1. an O vacancy with added H and F near the interface of amorphous HfO2 on amorphous InGa3Zn2O8, 0.2 Å into the amorphous HfO2 from interface 1: DFT-HSE06 (remark: one site in one model; includes a wider rearrangement of the stack; a lower structure may be missing; not checked against measurements) binding energy (positive if bound) relative to a free H atom and a free F atom (charge +2 before and after) 7.27 eV, binding energy (positive if bound) relative to a free H atom and a free F atom (Fermi level at the VBM of amorphous InGa3Zn2O8) 7.27 eV, binding energy (positive if bound) relative to a free H atom and a free F atom (Fermi level at mid-gap of amorphous InGa3Zn2O8) 7.27 eV, binding energy (positive if bound) relative to a free H atom and a free F atom (Fermi level at the CBM of amorphous InGa3Zn2O8) 7.27 eV